Task: estimate the CCSD(T)//PBE0-D3(BJ) result for the gas-phase reaction Al(C2H5)2(dmap) → Al(CH3N(CH3)CHCH(CH3)O)(C2H5) + C2H6 (dmap: 1-dimethylamino-2-propoxide) (remark: the same calculation in ωB97M-V missed its lab check on main-group barriers).
Answer: ΔH‡_298 (single step) 253.4 kJ mol⁻¹

Q: What does DFT-HSE06 give for a threefold-coordinated N with a dangling bond (bonded to three Ga) near SiO2/Al0.25Ga0.75N interfaces on polar Al0.25Ga0.75N faces (1.1 Å into the Al0.25Ga0.75N from interface 2, the N face, (000-1), of Al0.25Ga0.75N against SiO2) (remark: one site in one model; this method missed its lab check)?
A: The a_iso (14N, atom with the most spin, q = 0) is 36.9 MHz.

Task: estimate the HSE06 on r2SCAN geometries result for a Ga atom (bonded to 4 O; 3.43 Å from the defect) at an O vacancy (charge +2; the missing O was bonded to 2 In and 2 Ga; nearest metals Ga at 2.2 Å, In at 2.6 Å, In at 2.7 Å, Ga at 2.7 Å and Ga at 3.4 Å) in amorphous ternary oxide containing indium and gallium in a mole ratio of 2 to 1 (remark: such values missed their lab check; a learned potential made the glass).
Answer: gallium-71 quadrupolar coupling C_Q 13.9 MHz

Task: estimate the transition-state theory on r2SCAN+rVV10 result for the etch step *Cu + *Br → CuBr(g) (the Cu is an adatom, and takes Br from the terrace) on Cu(100) with its terrace covered by 1.0 Br per nm² (1.01 nm² cell) (remark: not checked against measurements; the products lie above the transition state).
Answer: log10 of the rate constant for crossing the barrier (in s⁻¹) at 25 °C 9.3, log10 of the rate constant for crossing the barrier (in s⁻¹) at 250 °C 10.6 and log10 of the rate constant for crossing the barrier (in s⁻¹) at 600 °C 11.2

Q: What does DFT-PBEsol give for hexagonal gallium nitride in P63mc, hexagonal (wurtzite structure, in tension along [0001], other stresses relaxed)?
A: The true stress in tension at 13.9% strain is 33.6 GPa, the true stress in tension at 15% strain is 33.5 GPa, the true stress in tension at 15.6% strain is 32.6 GPa, the true stress in tension at 16.2% strain is 31.8 GPa and the true stress in tension at 17.5% strain is 28.4 GPa.

Q: What does r2SCAN + T-matrix and Boltzmann transport give for silicon at the beryllium position (SiBe) in wurtzite beryllium oxide (charge +2, no free-carrier scattering, averaged over directions) (remark: this method missed its lab check on dopants that give free carriers; the defect's scattering is probably a little low)?
A: The concentration of defects at which the phonon thermal conductivity at 300 K falls by 10% is 9.4e+18 per cm³ and the concentration of defects at which the phonon thermal conductivity at 300 K falls by 50% is 1.3e+20 per cm³.

Task: estimate the a collision-limit estimate on CCSD(T)//PBE0-D3(BJ) result for the gas-phase reaction SiMe(OMe)3 → Si(OMe)3 + Me (remark: not checked against measurements).
Answer: upper bound on log10(k∞/s⁻¹) at 200 °C -26.5, upper bound on log10(k∞/s⁻¹) at 300 °C -18.7 and upper bound on log10(k∞/s⁻¹) at 400 °C -13.3

Task: estimate the r2SCAN ΔSCF on r2SCAN+rVV10 geometries result for a surface N atom (bonded to 2 H and 2 Si; donating an H bond to Cl, donating an H bond to N; 2.1 Å below the adsorbate-free surface's top heavy atom) beside reacted HCl (split into Cl (with no bond to the surface) and H (on N)) on amorphous Si2N2O with 1.7 NH2, 3.4 OH and 3.4 NH per nm² (coverage 0.85 per nm²) (remark: its lab check passed, but had no case like this; one small patch, and a learned potential made the glass; the surface is metastable, as it has a lower form; other products may be lower).
Answer: binding energy Eb of the nitrogen 1s level with respect to the vacuum level of the surface without adsorbates (calibrated to one measured line) 404.15 eV, N 1s BE shift from the substrate signal 1.95 eV, initial-state contribution to the substrate-referenced nitrogen 1s binding-energy shift 1.55 eV and ΔBE_final(N 1s) vs. substrate peak 0.40 eV

Task: estimate the r2SCAN molecular dynamics result for the N knock-on in hexagonal aluminum nitride in P63mc, hexagonal (wurtzite structure, bonded to 4 Al, 192-atom cell at 0 K, kicked along [0.45 -1 0.55 0.56], 32° from pointing at a bonded neighbour, on a line that passes 1.0 Å from the Al atom 1.6 Å ahead, one trajectory after a recoil of 22.6 eV).
Answer: displacement of the primary knock-on atom from its lattice site at 2.55 fs 0.44 Å, displacement of the primary knock-on atom from its lattice site at 3.84 fs 0.65 Å, displacement of the primary knock-on atom from its lattice site at 5.17 fs 0.83 Å, displacement of the primary knock-on atom from its lattice site at 8.28 fs 1.17 Å, displacement of the primary knock-on atom from its lattice site at 12.12 fs 1.50 Å and displacement of the primary knock-on atom from its lattice site at 17.6 fs 1.92 Å

Task: estimate the rev-vdW-DF2 result for an ordered monolayer of the thiol C2H6S (R-SH → RS* + H*, R = ethyl, H* on a surface anion) on bare monoclinic HfO2(001) (remark: this kind of calculation missed its lab check).
Answer: grafting density σ with the lower energy per molecule (tested at 2.53 and 3.79) 2.53 molecules/nm²

Q: What does scalar-relativistic LDA give for an isolated pair of neutral Au and Bi atoms (lowest electronic state found, relative to the separate atoms) (remark: not checked against measurements; lacks spin-orbit coupling, which matters here)?
A: The interaction potential at an internuclear distance of 2 Å is 0.971 eV, the interaction potential at an internuclear distance of 2.2 Å is -2.039 eV and the interaction potential at an internuclear distance of 2.4 Å is -3.011 eV.

Task: estimate the r2SCAN+rVV10 result for the band of the bend of SiH bonded to Cl and two Ge (mixed with the wag of SiH2 bonded to two Ge; the lower in wavenumber of 2 such; one mode per cell) at the reacting site before the step Cl* + H* → HCl(g) (with both atoms from the first of two neighbouring top atoms that aren't dimerised (SiH-Cl and SiH-H); each site atom also has an outer H) on otherwise H-covered Ge(001)-2×1, with its top layer of Si (2.6 nm² cell).
Answer: share of the assigned vibration in the band 66 %